Calculated properties

SrGe on H-terminated diamond(110) | DFT-r2SCAN | interface energy: -0.09 J m-2
amorphous Ho0.8Ta0.2O1.7 on GaN | r2SCAN with hybrid band edges (remark: a learned potential made the glass; this method failed a lab check: barrier for electrons; 4f levels left out) | electron tunneling barrier: 1.774 eV
Cu(001) in contact with N-terminated TaN(0001) (tungsten carbide type) | r2SCAN+rVV10 | W_sep: 3.18 J m-2 | work of adhesion (capped at twice the metal surface energy): 3.18 J m-2 | contact angle θ: 55 degrees | interface distance d_int: 1.68 Å
orthorhombic InSbS₃(001)/C-type Pr₂O₃(110) | r2SCAN+rVV10 with HSE06 band edges (remark: 4f levels left out) | band offset VBM(InSbS₃) − VBM(Pr₂O₃): 0.57 eV | band offset CBM(InSbS₃) − CBM(Pr₂O₃): -2.32 eV